Simulation summary

Al4Ag [R-3m]; DFT (LDA); lowest optical phonon at the zone centre (negative if imaginary) 76.99 cm⁻¹
AlRuSc2 [P4/mmm], 1.5 GPa; PBEsol+DMFT; largest lasting moment of a d shell in the paramagnet 0.000 μB; largest instantaneous moment of a d shell 1.446 μB; mass enhancement of the quasiparticles 1.024
GaZr2S4 [P2/m]; MACE-MPA-0 (machine-learned potential); bulk modulus 27 GPa
MoTl2O2S2 [C2/c]; HSE12s (remark: without LO-TO splitting); highest zone-center phonon frequency 924 cm⁻¹
MoSr2H2 [Fmmm]; DFT (r2SCAN); volume 23.8 Å³ per atom
ordered In2.5Ga0.5PBi2 [C2]; DFT (PBEsol); formation energy 0.01 eV per atom
BaEu3Zn2 [P4mm]; PET-OMat-S (machine-learned potential) (remark: without LO-TO splitting); highest zone-center phonon frequency 111 cm⁻¹
ZrTiN2 [R-3m]; r²SCAN+SOC; formation energy -1.89 eV per atom
PtNiGe2Si2 [R-3m]; DFT (r2SCAN); lattice constant a 4.059 Å; lattice constant c 19.80 Å; density 8.027 g/cm³; mean distance to the nearest neighbour 2.442 Å; shortest distance from Si to its first shell of neighbours 2.411 Å; longest distance from Si to its first shell of neighbours 2.506 Å
Zn3PbSe3Te [P3m1]; HISS; volume 27.1 Å³ per atom
HfCaGeO5 [C2/c]; RS-DDH+SOC; calculated band gap 6.63 eV
BiSb3STe5 [R3m]; hybrid DFT (HSE06); calculated band gap 0.60 eV
PtMgSrGe2 [I-4m2]; DFT (r2SCAN); lowest optical phonon at the zone centre (negative if imaginary) 72.60 cm⁻¹
IGZO [R3m], -2% (0001) biaxial strain; DFT (PBEsol); volume 11.5 Å³ per atom
Cu3SbTe4 [C2/m]; DFT (r2SCAN); mean distance from Cu to its 6 nearest neighbours 2.860 Å
ordered Zr0.75Ti0.25O2 [P-43m], +0.8% (001) biaxial strain; AM05; energy relative to the unstrained cell 1.582 meV/atom; mean in-plane stress, positive in tension 3.275 GPa
CuCo3Ca2 [R-3m]; hybrid DFT (HSE06); calculated band gap 0.00 eV
HfRh2Zn [Immm]; DFT (PBEsol); volume 14.9 Å³ per atom
Pd2Nb [Cmcm]; DFT (r2SCAN); resistivity at 300 K 40.9 μΩ cm
YCsS2 [P63/mmc]; SevenNet-l3i5 (machine-learned potential); formation energy -1.84 eV per atom
Ir3Rb2CsSe6 [Cm], constrained to the CsRb2Ir3S6 lattice; DFT (r2SCAN); lowest optical phonon at the zone centre (negative if imaginary) 72.59 cm⁻¹
ZnCdMgSe2S [C2]; DFT (PBEsol); bulk modulus 57 GPa
CrV [C2/c]; DFT (r2SCAN); lattice constant a 4.956 Å; lattice constant b 8.367 Å; lattice constant c 2.893 Å; density 7.016 g/cm³; mean distance to the nearest neighbour 2.471 Å; mean distance from Cr to its 8 nearest neighbours 2.493 Å
Sn3FeTi2 [Cmmm]; DFT (PBEsol) (remark: not the ground state); bulk modulus 98 GPa
LaN [P63/mmc]; optB88-vdW; density of states within about 0.2 eV of the Fermi level 0.068 states/eV per atom; energy relative to the wurtzite structure 197.5 meV/atom
Tb2O2S [P-3m1]; hybrid DFT (HSE06); volume 16.6 Å³ per atom
ordered GaAs0.5Sb0.5 [P-4m2], (001) biaxial strain, ε∥ = +2.25%, ε⊥ = 0; DFT (LDA); calculated band gap 0.00 eV [observed: unstrained GaAs0.5Sb0.5 (alloy, F-43m): band gap = 0.81 eV]
Heusler ScCu2In [Fm-3m]; DFT (r2SCAN); electron-phonon coupling constant λ 0.290; electrons' mean free path at 300 K 10.21 nm
Al2InBAs4 [R3m]; MACE-MPA-0 (machine-learned potential); elastic constant C44 23.09 GPa; Poisson's ratio (Hill average) 0.333; Vickers hardness (empirical estimate) 4.063 GPa; longitudinal speed of sound in a polycrystal 4.948 km/s; transverse speed of sound in a polycrystal 2.479 km/s; elastic Debye temperature 292.3 K
RbBa2TaO5 [Immm]; DFT (PBEsol); bulk modulus 90 GPa
ruthenium dinitride [Pnnm]; DFT (LDA); volume 8.5 Å³ per atom
O3-sodium cobalt oxide; DFT (PBEsol); volume 9.3 Å³ per atom